Simulation summary

We ran DFT (r2SCAN) on the Y-Ga compound YGa6 (space group P4/nbm) and found that its highest zone-centre vibrational wavenumber excluding the longitudinal-optical (LO) shift is 263 cm-1.